Simulation summary

With GGA-PBEsol, we obtain for Si substituting for As (Si(As)) in ordered AlP0.5As0.25Sb0.25 (Pmm2) (substitution level 1/4) a cell parameter a of 3.971 Å, a lattice constant b of 8.044 Å, a lattice parameter c of 5.766 Å, an avg. dopant–NN distance (4 neighbors) of 2.399 Å and a volume change per atom of -0.079 %.
Calculations on YTi2S4I (P4/mmm) with GGA-PBEsol yield a near-Fermi-level density of states (DOS, window half-width ≈ 0.2 eV) of 0.483 states/eV per atom, a Hill shear modulus of 30.83 GPa, a Young's modulus E in the Hill approximation of 79.59 GPa, an elastic modulus C11 of 172.9 GPa, an elastic modulus C12 of 63.74 GPa and an elastic modulus C13 of 16.08 GPa.
Calculations on ordered Zr0.75Ti0.25PdSn (P-43m) with r²SCAN yield a me* of 0.64 m_0.
Calculations on a neutral S interstitial in CdS (I-4m2) (under -0.5% of biaxial strain in the (001) plane, 32-atom cell, S-rich) with GGA-PBE yield a formation enthalpy of 1.61 eV.
Calculations on the neutral F interstitial (F(i)) in GaB2As3 (P3m1) (36-atom supercell) with LDA yield a near-Fermi-level density of states (DOS, window half-width ≈ 0.4 eV) of 0.062 states/eV per atom.
Calculations on Ni2Ge (Pnma) with GGA-PBE yield a near-Fermi-level density of states (DOS, window half-width ≈ 0.4 eV) of 0.491 states/eV per atom.
Calculations on the LaAlO3(100) surface (I4/mcm) (10.8 Å thick) with PBE+D3(BJ) yield a valence band maximum below the vacuum level of 6.14 eV.
Calculations on the (010) surface of W5Mo (Cmmm) (4.5 Å film) with GGA-PBE yield a vacuum work function of 4.54 eV.